Calculations on hexagonal Sc2GeN in #194 with r²SCAN+rVV10 yield a formation energy of -1.5 eV per atom.
Calculations on tetragonal YSc8 in #139 with WC (remark: doubtful: it includes the strain energy of another functional's geometry) yield a formation energy of 0.1 eV per atom.